Crystal	Symmetry	Case	Theory	Remark	Result
Cr4InAlC2	P-6m2, hexagonal	Cr_{In}^{0} defect, 32-atom simulation cell	DFT-HSE06	-	density of states within about 0.4 eV of the Fermi level 0.218 states/eV per atom; spin polarisation near the Fermi level -4.18 %; net spin moment of the cell 33.67 μB; largest spin moment on one atom 3.849 μB
AgInSe2	P3m1, trigonal	(11-20)-oriented surface, film 6.4 angstroms in thickness	DFT-r2SCAN	-	surface energy 0.2 J/m2
CuInSn	P42/mmc	(101) surface, 7.3 Å film	vdW-DF-cx	-	work function 4.1 eV
ZrNbNiP	P21/m	-	DFT-PBEsol	-	energy of formation -0.9 eV/atom
In3Ga2P5	Imm2, orthorhombic	-	DFT (LDA)	-	mean electron mass 0.06 m_e
Hf2Sn3S10	P-3m1, trigonal	-	HSE06+D3(BJ)	-	computed widest gap near the Fermi level 1.968 eV; computed gap between filled and empty levels 1.968 eV
Ta8Ir	I4/mmm	(110) surface, 20.5 Å film	DFT-r2SCAN	-	work function 4.9 eV
Hf3PtS4Se4	Cm, monoclinic	V_{Se}^{0} defect (site 3 of 4), 24-atom cell, μ_i = μ_i(pure element)	HSE06+D3(BJ)	doubtful: it includes the strain energy of another functional's geometry	defect formation energy 2.3 eV
BaAuAl2Ge	I4mm	neutral Ge vacancy, 25-atom cell	MVS	-	density of states within about 0.4 eV of the Fermi level 0.356 states/eV per atom
Rh3In	I4/mmm, tetragonal	-	DFT-PBEsol	-	density of states within about 0.4 eV of the Fermi level 1.034 states/eV per atom
CdHgZnTe3	P3m1	neutral Zn-on-Hg antisite (site 1 of 2), 36-atom cell, from the pure elements	DFT (LDA)	doubtful: it includes the strain energy of another functional's geometry	defect formation energy -0.3 eV
HfNbCSn	P6_3mc, hexagonal	(11-20)-oriented surface, film 8.1 angstroms in thickness	DFT-PBEsol	-	work function 3.8 eV
4Hc-TaSe2	P63mc	Cr substituting for Ta (site 1 of 2), 1 in 12	r2SCAN+rVV10	-	density of states within about 0.4 eV of the Fermi level 0.563 states/eV per atom; spin polarisation near the Fermi level -12.60 %; net spin moment of the cell 2.07 μB; largest spin moment on one atom 2.770 μB
Hf2VS4Se2	C2/m, monoclinic	-	rVV10	-	energy of formation -1.3 eV/atom
NdTe2	P4/nmm, tetragonal	-	DFT-r2SCAN	-	net moment 1.1 μB/atom
TiAu4	I4/m, tetragonal	Al_{Au} defect, with 25% aluminum	DFT-PBEsol	doubtful: the average over energy may be far from the value at the Fermi level itself, and can even change the other way	density of states within about 0.4 eV of the Fermi level 0.625 states/eV per atom
PNO	P32	-	DFT-HSE06	-	computed widest gap near the Fermi level 7.131 eV; computed gap between filled and empty levels 7.131 eV
Ti2CuAl3	P3m1, trigonal	Au_{Cu} defect, 1 out of 4	DFT-PBEsol	-	substitution energy -0.8 eV
A15 Nb3Te	-	Li_{Nb} defect, with 16.7% lithium	DFT-HSE06	-	density of states within about 0.4 eV of the Fermi level 0.498 states/eV per atom
HfTaMn2	P4/mmm	(110) surface, 6.5 Å film	DFT-HSE06	-	net moment 1.0 μB/atom
Sc3PdO	I4/mcm	(100) surface, 12.1 Å film	DFT-HSE06	-	computed band gap 0.0 eV
Ba2Zn4AlSn3	P-4m2	-	DFT-HSE06	-	density of states within about 0.4 eV of the Fermi level 0.251 states/eV per atom
Ag	-	(311)-oriented surface, film 9.8 angstroms in thickness	PBEsol+D3(BJ)	-	density of states within about 0.2 eV of the Fermi level 0.284 states/eV per atom
NbMo2	I4/mmm, tetragonal	(001)-oriented surface, film 19.1 angstroms in thickness	DFT-r2SCAN	-	work function 3.8 eV